Computed values

- In-Zn-O in the amorphous phase (In:Zn at. ratio 1:2), O atom (of a hydroxyl; neighbours Zn at 1.89 Å (which has 4 O), Zn at 1.94 Å (4 O), Zn at 2.05 Å (4 O); H at 1.060 Å; 1.06 Å from the defect) at interstitial H (charge +1; as a hydroxyl; nearest metals Zn at 2.4 Å, Zn at 2.4 Å, Zn at 2.5 Å, Zn at 2.6 Å and In at 2.6 Å): DFT (r2SCAN) (remark: such values missed their lab check; a learned potential made the glass) ¹⁷O quadrupolar coupling constant C_Q -2.44 MHz, EFG asymmetry parameter η 0.25
- In-Ga-O in the amorphous phase (In:Ga at. ratio 1:2), O atom (bonded to 1 In and 2 Ga; 3.34 Å from the defect) at an O vacancy (charge 0; the missing O was bonded to 1 In and 3 Ga; nearest metals Ga at 1.6 Å, Ga at 1.7 Å, Ga at 2.3 Å, In at 2.7 Å and Ga at 3.2 Å): DFT (r2SCAN) (remark: such values missed their lab check; a learned potential made the glass) ¹⁷O quadrupolar coupling constant C_Q 5.73 MHz, EFG asymmetry parameter η 0.23
- Ga-Zn-O in the amorphous phase (Ga:Zn at. ratio 1:5), O atom (bonded to 4 Zn; 3.20 Å from the defect) at interstitial H (charge -1; as a hydroxyl; nearest metals Zn at 2.5 Å, Zn at 2.5 Å, Zn at 2.8 Å, Zn at 2.9 Å and Ga at 3.0 Å): HSE06 on r²SCAN geometries (remark: such values missed their lab check; a learned potential made the glass; metals trap two of the electrons, and in HSE06 such forms are almost never as stable as charge +1; includes a lasting rearrangement of the glass) ¹⁷O quadrupolar coupling constant C_Q -1.74 MHz
- a-In–Ga–Zn–O with cation ratio In:Ga:Zn = 2:3:1, O atom (bonded to 1 In, 1 Ga and 2 Zn; 3.85 Å from the defect) at interstitial H (charge -1; as a hydroxyl; nearest metals Ga at 2.1 Å, Ga at 2.3 Å, In at 2.4 Å, Zn at 2.7 Å and Zn at 3.2 Å): DFT (r2SCAN) (remark: such values missed their lab check; a learned potential made the glass; the structure isn't a minimum in HSE06; metals trap two of the electrons, and in HSE06 such forms are almost never as stable as charge +1) ¹⁷O quadrupolar coupling constant C_Q -4.72 MHz, EFG asymmetry parameter η 0.31
- In-Ga-O in the amorphous phase (In:Ga at. ratio 2:1), O atom (bonded to 2 In and 1 Ga at 1.87 to 2.14 Å) (the higher in coupling of 2 such), defect-free quenched configuration #8: LAK on r²SCAN geometries (remark: such values missed their lab check; a learned potential made the glass) ¹⁷O quadrupolar coupling constant C_Q 3.65 MHz
- a-In–Ga–Zn–O with cation ratio In:Ga:Zn = 1:2:1, O atom (bonded to 1 In, 2 Ga and 1 Zn at 1.92 to 2.15 Å), defect-free quenched configuration #8: r²SCAN with semicore states (remark: such values missed their lab check; a learned potential made the glass; the sign means little, as η is near 1) ¹⁷O quadrupolar coupling constant C_Q 1.52 MHz
- amorphous In-Ga oxide (In:Ga = 1:1), O atom (bonded to 3 In and 1 Ga; 2.85 Å from the defect) at an O vacancy with one H 3.2 Å away (charge -1; as H on metal; the missing O was bonded to 1 In and 2 Ga; the metals nearest to the vacant site are In at 1.7 Å, Ga at 1.7 Å, Ga at 2.2 Å, Ga at 2.6 Å and Ga at 3.5 Å): DFT (r2SCAN) (remark: such values missed their lab check; a learned potential made the glass; metals trap two of the electrons, and in HSE06 such forms are almost never as stable as charge +1; includes a lasting rearrangement of the glass) ¹⁷O quadrupolar coupling constant C_Q -2.54 MHz, EFG asymmetry parameter η 0.58
- amorphous Ga-Zn oxide (Ga:Zn = 2:1), O atom (bonded to 2 Ga and 1 Zn at 1.84 to 2.02 Å), defect-free, quenched sample 6: LAK on r²SCAN geometries (remark: such values missed their lab check; a learned potential made the glass) ¹⁷O quadrupolar coupling constant C_Q 4.63 MHz
- a-In–Ga–Zn–O with cation ratio In:Ga:Zn = 3:2:1, O atom (bonded to 1 In and 2 Ga; 2.78 Å from the defect) at an O vacancy holding two H (charge 0; as two H on metals; the missing O was bonded to 1 In, 1 Ga and 1 Zn; nearest metals Ga at 1.8 Å, Zn at 1.9 Å, In at 2.2 Å, Ga at 3.2 Å and Ga at 3.5 Å): DFT (r2SCAN) (remark: such values missed their lab check; a learned potential made the glass) ¹⁷O quadrupolar coupling constant C_Q 5.93 MHz, EFG asymmetry parameter η 0.44
- a-In–Ga–Zn–O with cation ratio In:Ga:Zn = 2:1:3, O atom (bonded to 2 Ga and 1 Zn; 3.25 Å from the defect) at interstitial H (charge -1; as a hydroxyl; nearest metals Zn at 2.4 Å, Ga at 2.4 Å, Zn at 2.4 Å, Zn at 2.7 Å and Ga at 3.1 Å): DFT (r2SCAN) (remark: such values missed their lab check; a learned potential made the glass; it may ionize in a larger cell; metals trap two of the electrons, and in HSE06 such forms are almost never as stable as charge +1) ¹⁷O quadrupolar coupling constant C_Q 4.52 MHz, EFG asymmetry parameter η 0.57
- a-In–Ga–Zn–O with cation ratio In:Ga:Zn = 4:1:1, O atom (bonded to 4 In; to 3 In without the defect; 3.37 Å from the defect) at interstitial H (charge -1; as a hydroxyl; nearest metals In at 2.5 Å, In at 2.7 Å, In at 2.8 Å, In at 3.2 Å and In at 3.3 Å): DFT (r2SCAN) (remark: such values missed their lab check; a learned potential made the glass; metals trap two of the electrons, and in HSE06 such forms are almost never as stable as charge +1; includes a lasting rearrangement of the glass; the sign means little, as η is near 1) ¹⁷O quadrupolar coupling constant C_Q 2.22 MHz, EFG asymmetry parameter η 0.95
- InGaZnO4 (amorphous, quench rate = 3 K/ps), O atom (bonded to 1 In and 2 Ga at 1.83 to 2.13 Å), defect-free quenched configuration #6: LAK on r²SCAN geometries (remark: such values missed their lab check; a learned potential made the glass) ¹⁷O quadrupolar coupling constant C_Q 4.48 MHz